First-principles data

At the DFT-r2SCAN level, ZrNb2As (Cmcm) shows a permittivity at 633 nm (ε1) of 5.7 and a permittivity at 633 nm (ε2) of 22.

According to DFT-r2SCAN, Co<sub>5</sub>Al (P-62m, hexagonal) has a site moments (Al) of -0.08 μB.